Simulation summary

With MACE-MPA-0 (machine-learned potential), we obtain for tetragonal ordered HgSe0.8Te0.2 (No. 119) (uniaxial [100] strain of +1.5%) a V/N of 32.4 Å^3/atom.
Calculations on tetragonal scandium indium nitride Sc5InN6 (No. 123) with r²SCAN yield a calculated lowest direct band-gap energy E_dir of 0.549 eV.
Calculations on orthorhombic Fe4CoNi intermetallic (No. 38) (shear strain of +0.75% between the [010] and [100] directions) with GGA-PBE yield an electronic density of states near the Fermi level (within about 0.2 eV) of 0.922 states/eV per atom, a spin polarisation of the electronic states near the Fermi level of -63.91 %, a largest local spin magnetic moment μ_spin of 2.744 Bohr magnetons, an E_strain of 0.248 meV atom⁻¹ and a τ of 0.902 GPa.
Calculations on tetragonal SiS2 (No. 136) with GGA-PBEsol yield a theoretical density of 2.976 g/cm3, a mean nearest-neighbour distance of 2.233 Å, a lattice constant a of 5.563 Å, a lattice constant c of 3.326 Å and an average nearest-neighbor distance at the 6-coordinate Si site of 2.303 Å. Measurements on SiS2 (Ibam) find a density of 2020 kg/m³ (298 K).